Simulation summary

a-Si3N4 with 4.3 NH2/nm² and 4.3 NH/nm², reaction N-H* + GeCl4 → N-GeCl3* + HCl, 1.16 nm² supercell, gas pressure 10 Pa by transition-state theory on HSE06-D3(BJ)//r²SCAN+rVV10 (remark: r2SCAN+rVV10 missed its lab check on sticking probabilities; its edge-sharing tetrahedra may be unusually reactive; one patch of a glass that a learned potential made; the slab has a lower form) → decadic logarithm of the reaction probability per incident molecule at 250 °C -0.7